Computed values

formula  space group  case  functional  longest distance from Pb to its first shell of neighbours [Å]  mean transverse strain [%]
Pb$_{4}$H$_{6}$Cl$_{10}$Si$_{4}$  P$\bar{1}$  -1.2% uniaxial strain along [100]  r²SCAN+D3(BJ)  1.777  0.136